Computed values

crystal; method; remark; result
CH3CHOH on the (0001) surface of ruthenium; r²SCAN+rVV10//rev-vdW-DF2; the same calculation in rev-vdW-DF2 missed its lab check; ΔEf (vs. CH4(g), H2O(g), H2(g)) 1.24 eV
SiOH on the (321) surface of molybdenum; rev-vdW-DF2; this method missed its lab check; ΔEf (vs. H2O(g), SiH4(g), H2(g)) -2.64 eV